First-principles data

* Pb2ZrTiO6 [Amm2], +2% uniaxial strain along [100]: vdW-DF-C09 hole mass (harmonic mean over directions) 0.542 m_e